With MVS, we obtain for SrAu2SnS4 (I222) a hole conductivity effective mass (directional harmonic mean) of 0.446 m₀.
With GGA-PBEsol, we obtain for the (010) surface of BaSr2Ga2Si2 (Immm) (12.1 Å film) an electronic density of states near the Fermi level (within about 0.2 eV) of 0.589 states/eV per atom.
With r²SCAN, we obtain for a neutral Ta antisite on the Ni site in Ta2Pd9Ni (P4/mmm) (vs. pure elements, 48 atoms/cell) a formation energy of -0.71 eV.
With HSE, we obtain for ordered Hf0.75Zr0.25O2 (P-42m) (remark: doubtful: the cell and its end members may not have kept one structure) an energy of mixing ΔE_mix (reference states: ZrO2 and HfO2, both in space group P4/nbm) of 0.238 meV per atom.
Calculations on YPd2Sn (Fm-3m) with PET-OMat-S (machine-learned potential) yield a ΔHf of -0.88 eV atom⁻¹.
Calculations on a neutral Co-site vacancy (site 2 of 4) in TaNb2WCo8 (P3m1) (vs. pure elements, 36 atoms/cell) with r2SCAN+rVV10 (remark: doubtful: the cells may be in different spin or electronic states, so their differences needn't come from the stated change) yield a formation energy of -0.59 eV.
With GGA-PBEsol, we obtain for YSc2Pd3 (P4/mmm) an electronic density of states near the Fermi level (within about 0.2 eV) of 0.655 states/eV per atom.
Calculations on a C substitutional on P in Al6N5P (P31m) (substituted fraction x = 1/6) with r2SCAN+D3(BJ)-ATM yield a ΔE_sub of 2.05 eV.
With HSE06+D3(BJ), we obtain for a neutral S-on-Sn antisite (site 1 of 4) in Sn4S7Te (Pm) (24-atom cell) an electronic density of states near the Fermi level (within about 0.4 eV) of 0.045 states/eV per atom.
Calculations on the (010) face of VCr5 (Cmmm) (6.0 Å thick film) with HSE (remark: doubtful: it includes the strain energy of another functional's geometry) yield a surface formation energy of 3.91 J m⁻².
With HISS, we obtain for As substituting for S (site 2 of 2) in a sheet of ZrS2I2 (1 in 12) a calculated largest eigenvalue gap in the neighborhood of the Fermi level of 1.488 eV, a calculated gap between the highest occupied and lowest unoccupied levels of 1.488 eV, a net spin magnetic moment per cell of 1 μ_B and a largest local magnetic moment (spin contribution) of 0.204 μ_B.
With HSE, we obtain for a Sn substitutional on Al (next to 3 Ag and 9 Al) in AgAl (R-3m) (substituted fraction x = 1/16) a ΔE_sub of 0.72 eV.
With HSE, we obtain for ScPt5As (P4/mmm) a calculated band gap of 0.00 eV.
Calculations on a Pd substitutional on Ir in CaNb2Ir2 (I4/mmm) (substituted fraction x = 1/10) with r2SCAN+SOC yield an electronic density of states near the Fermi level (within about 0.4 eV) of 0.529 states/eV per atom.
Calculations on Mo3Al8 (C2/m) with r²SCAN yield a shortest interatomic distance of 2.543 Å.
With GGA-PBEsol, we obtain for FePt3Ni2 (P-1) an electronic density of states near the Fermi level (within about 0.4 eV) of 1.103 states/eV per atom, a spin polarisation of the electronic states near the Fermi level of -36.92 % and a largest local magnetic moment (spin contribution) of 3.045 μ_B.
With r²SCAN, we obtain for a Pb substitutional on In (site 2 of 2) in In2GaP3 (R3) (substituted fraction x = 1/16) an a of 7.044 Å, a cell length c of 20.16 Å, an average distance from the dopant site to its 4 nearest neighbors of 2.668 Å and a volume change per atom of 1.048 %.
With r²SCAN, we obtain for a thin (100)-oriented layer of LaTaGe (thickness: approx. 8 Å, indexing: ordered cell, substitution: Y for outermost La) a work function Φ of 3.82 eV.
With GGA-PBEsol, we obtain for a neutral Sc-site vacancy in ordered Sc0.5In0.5N (P-4m2) (vs. pure elements, 32 atoms/cell) a formation energy of 10.18 eV.
Calculations on DyCuSn (P6_3mc) with PBEsol+U yield a total magnetic moment per atom of 1.57 Bohr magnetons per atom.
With r²SCAN, we obtain for ordered In0.5Ga0.5Se (Pmn2_1) (remark: doubtful: it includes the strain energy of another functional's geometry) a ΔHf of -0.58 eV atom⁻¹.
Calculations on LaRhAsF (P4/nmm) with GGA-PBEsol yield a volume per atom of 17.3 Å3/atom.
Calculations on Hf9TiN4 (P-1) (close pair) with r2SCAN-L yield an electronic density of states near the Fermi level (within about 0.4 eV) of 0.562 states/eV per atom.
Calculations on VMoSiGe3 (Cm) with rSCAN yield an electronic density of states near the Fermi level (within about 0.4 eV) of 0.338 states/eV per atom.